Computed values

compound & case & theory & remark & vertical position of Ta above the clean surface's outermost atoms [Å] & deviation of the tantalum atom from the regular lattice position [Å] & nearest-neighbor Ta–Si distance [Å] & nearest-neighbor Ta–Ti distance [Å] & Bader charge on Ta [e] & maximum displacement of the host atoms [Å] \\
\hline
substitutional Ta on the Ti site 1.3 Å below the Si-terminated C49-TiSi2(021) surface & setting with a < c < b & rev-vdW-DF2 & the real surface would probably be partly covered by its own adatoms & -1.32 & 0.03 & 2.58 & 3.27 & 0.86 & 0.05 \\